DFT results

| crystal | case | method | remark | initial-state Ga 1s binding energy relative to the average for gallium in the defect-free film [eV] | Ga 1s binding energy shift without final-state effects, relative to the same atom in the absence of the defect [eV] |
|---|---|---|---|---|---|
| Ga-Zn-O in the amorphous phase (Ga:Zn at. ratio 5:1) | Ga atom (bonded to 4 O; 3.67 Å from the defect) at an O vacancy (charge 0; the missing O was bonded to 3 Ga; nearest metals Ga at 1.6 Å, Ga at 1.7 Å, Ga at 2.3 Å, Ga at 3.2 Å and Ga at 3.3 Å) | r²SCAN | not checked against measurements; a learned potential made the glass; includes a lasting rearrangement of the glass; with the core hole its sign may differ | -0.14 | -0.07 |
| amorphous In-Ga oxide (In:Ga = 1:5) | Ga atom (bonded to 5 O; to 4 O without the defect; 2.48 Å from the defect) at interstitial H (charge -1; as a hydroxyl; nearest metals Ga at 2.4 Å, Ga at 2.5 Å, In at 2.6 Å, Ga at 3.0 Å and Ga at 3.1 Å) | r²SCAN | not checked against measurements; a learned potential made the glass; metals trap two of the electrons, and in HSE06 such forms are almost never as stable as charge +1; without the cell's charged background, about 0.2 eV higher per unit of positive charge; with the core hole its sign may differ | 0.17 | -0.39 |